DFT results

## monoclinic germanium ditelluride (GeTe₂) in No. 14, temperature: 900, bands: hse06, carriers: holes, doping: 19
AMSET without the carriers' screening of phonons (r2SCAN's bands fitted to HSE06's, with spin-orbit coupling) results
fraction of hole scattering due to polar phonons in the pure crystal at 900 K: 75 %
Fröhlich scattering rate for holes in the pristine material at 900 K: 177.9 per ps

## foordite tin niobate
AMSET without the carriers' screening of phonons (r2SCAN's bands fitted to HSE06's, with spin-orbit coupling) results
fraction of hole scattering due to polar phonons in the pure crystal at 900 K: 94 %
AMSET p-type PF_best/PF_worst at 900 K and the optimal doping for the best axis: 3.7
doping-optimised p-type AMSET power factor along the most favourable axis at 900 K: 3.2 μW/(cm K²)
AMSET-predicted p-type electrical conductivity at a carrier density of 10¹⁹ cm⁻³ and T = 900 K: 3 S/cm
hole drift mobility μ computed using AMSET at a carrier density of 10¹⁹ cm⁻³ and 900 K: 2 cm2/V·s